formula & space group & system & theory & calculated electronic band gap [eV] & experiment \\
\hline
GeTiO3 & #38 & - & MS2 & 2.30 & - \\
Li2BiNbO6 & R3 & +0.5% uniaxial strain along [0001] & GGA-PBEsol & 1.49 & - \\
cubic scandium mononitride & - & uniaxial ε_[110] = +2.4%, ε⊥ = 0 & WC & 0.00 & unstrained ScN (Fm-3m): band gap 0.9 eV \\
HfZrCrN3 & #156 & uniaxial strain ε = +0.75% along [1-100] & r2SCAN meta-GGA & 0.00 & - \\
HfZrTiSiO8 & #3 & - & HSE06 hybrid DFT & 4.26 & - \\
zinc-blende ZnS & F-43m & - & WC & 2.05 & band gap 3.68 eV (cubic, 298 K) \\
CoFePBr & - & sheet, on the lattice of MnFePBr & GGA-PBE & 0.00 & - \\
Cd3Ga2SiO8 & #8 & - & HSE06@PBE & 2.27 & - \\
Na2AgScF6 & #225 & - & r2SCANh & 3.25 & - \\
KYSn2O6 & #38 & under 2.5 GPa & HSE06@PBE & 3.39 & - \\
Rb3TaSe4 & #121 & cell parameters taken from Rb3VSe4 & PW91 & 2.33 & - \\
YLuAl2O6 & #164 & - & r2SCAN meta-GGA & 4.27 & - \\
MnCoNi2 & #47 & uniaxial strain ε = -3.6% along [100] & revPBE & 0.00 & - \\
La3NbO7 & #63 & - & HSE06 hybrid DFT & 4.25 & La3NbO7 (phase not stated): band gap 3.9 eV (powder) \\
Au2ZnSnS4 & #121 & - & WC & 0.00 & - \\
InAlGa2O6 & #8 & - & PBEsol0 & 4.34 & - \\
PZT 50/50 & #99 & - & GW (G0W0@PBE) & 2.92 & - \\
TiWO5 & #107 & under 4 GPa & DFT-LDA & 0.68 & - \\
cubic Laves phase ZrNi2 & - & under 1.5 GPa & AM05 & 0.00 & - \\
TiNbO4 & #65 & [001]–[010] shear strain: +1.12% & GGA-PBEsol & 0.00 & - \\
LaAlTe3 & P3m1 & - & GW (G0W0@PBE) & 1.03 & - \\
AuCoAs & #189 & - & PW91 & 0.00 & - \\
orthorhombic nickel germanide & - & uniaxial ε_[100] = +2.4%, ε⊥ = 0 & GGA-PBEsol & 0.00 & - \\
TaCoAl10 & #148 & - & WC & 0.00 & - \\
Fe4CoNi & #38 & - & GGA-PBE & 0.00 & - \\
alpha-tin(II) sulfide & - & - & LDA (VWN) & 0.78 & band gap 1.07 eV \\
ScGaN2 & P3m1 & - & GGA-PBE & 2.03 & - \\
Ag2Cu3NiSn2 & #38 & - & DFT-LDA & 0.00 & - \\
ZrTa2C3 & #164 & - & optB88-vdW & 0.00 & - \\
Pb2P2S7 & C2 & +0.5% uniaxial strain along [001] & GGA-PBEsol & 1.59 & - \\
ZrSnSe4 & #65 & under 6 GPa & GGA-PBEsol & 0.00 & - \\
Ba2SeS & P4/mmm & +3.6% biaxial strain in the (001) plane & B3PW91 & 3.39 & - \\